Simulation summary

SrCaTiSnO6 in Pmmm, orthorhombic / DFT-HSE06 (remark: doubtful: it includes the strain energy of another functional's geometry) / ΔH_mix relative to Sr2TiSnO6 (P4/mmm) and Ca2TiSnO6 (P4/mmm) 1.177 meV/atom